Se₂I (C2/m, no. 12)
functional: rev-vdW-DF2
density: 5.023 g/cm³
mean distance to the nearest neighbour: 2.652 Å
lattice constant a: 14.05 Å
lattice constant b: 3.823 Å
lattice constant c: 7.684 Å
β of the conventional cell: 114.2 °

SnZn2F6 (P-62m)
functional: SevenNet-0 (machine-learned potential)
elastic constant C44: 18.90 GPa
Poisson's ratio (Hill average): 0.364
longitudinal speed of sound in a polycrystal: 4.528 km/s
transverse speed of sound in a polycrystal: 2.092 km/s
elastic Debye temperature: 287.3 K

SnSi₄O₉ (C2, no. 5), at 6 GPa
functional: HSE06
lattice constant a: 6.958 Å
lattice constant b: 10.90 Å
lattice constant c: 4.320 Å
density: 4.163 g/cm³
mean distance to the nearest neighbour: 1.668 Å
shortest distance from O to its first shell of neighbours: 1.595 Å

K₂NaGeOF₅ (I4mm, no. 107), +0.75% biaxial strain in the (110) plane
functional: MACE-MPA-0+D3(BJ) (machine-learned potential)
volume: 14.5 Å³/atom

Fr2PdF6 (Fm-3m)
functional: PBEsol
volume: 21.0 Å³/atom

Mn₆CAs₂ (P3̄1m, no. 162), at 10 GPa
functional: PBEsol
density of states within about 0.2 eV of the Fermi level: 1.209 states/eV per atom
spin polarisation near the Fermi level: 1.05 %
largest spin moment on one atom: 0.115 μB

HfNi2Zn (P4/mmm)
functional: PET-OMat-S (machine-learned potential)
shear modulus (Hill average): 45.92 GPa
Young's modulus (Hill average): 124.0 GPa
elastic constant C11: 165.6 GPa
elastic constant C12: 124.0 GPa
elastic constant C13: 119.4 GPa
elastic constant C33: 191.3 GPa

Co2PtNi (Pmma), at 4 GPa
functional: PBEsol
density of states within about 0.2 eV of the Fermi level: 1.091 states/eV per atom
spin polarisation near the Fermi level: -49.04 %
largest spin moment on one atom: 1.702 μB